Simulation summary

| compound | symmetry | system | functional | result |
|---|---|---|---|---|
| W2C | P-31m | - | DFT-r2SCAN | electronic DOS in a window of about ±0.2 eV centered on the Fermi energy 0.547 states/eV per atom |
| ScAl3C3 | P63/mmc | +2.25% biaxial strain in the (0001) plane | DFT (LDA) | lowest zone-center optical phonon frequency (negative if imaginary) -59.53 cm⁻¹ |
| 2H-AgGaO2 | P63/mmc | - | DFT-PBE | lowest zone-center optical phonon frequency (negative if imaginary) 37.24 cm⁻¹ |
| antiperovskite Sc3InN | Pm-3m | - | DFT-PBEsol | lowest zone-center optical phonon frequency (negative if imaginary) 152.9 cm⁻¹ |